First-principles data

When At3BrN4Zr4 in Fmm2 is calculated with optB88-vdW (remark: doubtful: it includes the strain energy of another functional's geometry), the formation energy is -1.70 eV/atom.